crystal, space group, method, result
Am2BeSi2O7, "P-42_1m, #113", r²SCAN, energy above hull 38 meV/atom; cohesive energy 6.17 eV/atom; density 7.26 g/cm³; formation energy with spin-orbit coupling -2.999 eV/atom
Hf4AgIn, Cmmm, r²SCAN, volume 21 Å³/atom
RhScSi, "Pnma, #62", r²SCAN, colour CIELAB (L*) 75; colour CIELAB (a*) -4; colour CIELAB (b*) 3; colour CIELAB (C*) 5
BiYS3, "P2_1/m, #11", r2SCAN+rVV10, volume 26 Å³/atom
TiBa2Se4, "Pnma, #62", r2SCAN+rVV10, volume 31 Å³/atom
SnIn4BiSe8, "R3m, #160", r2SCAN+rVV10, "electrons per atom (filled shells, Bi 6s) 2.0; band centre from the Fermi level (filled shells, Bi 6s) -11.26 eV; electrons per atom (filled shells, Bi 6p) 2.3; electrons per atom (filled shells, In 5s) 1.1; band centre from the Fermi level (filled shells, In 5s) -6.52 eV; electrons per atom (filled shells, In 5p) 1.6"
CoZnF4, "P2_1/c, #14", r2SCAN+U, largest spin moment within a sphere 2.64 μB; best other order less best altermagnet -0.5 meV per magnetic atom
RhMg2Sc3, "Cmmm, #65", r²SCAN, unscreened plasma energy of free electrons 2.64 eV; least unscreened plasma energy over polarisations 2.30 eV; lowest plasmon 12.43 eV; plasmonic quality −ε1/ε2 at 633 nm 0.35; sunlight absorbed by an opaque piece 42 %; daylight through a 10 nm film 32 %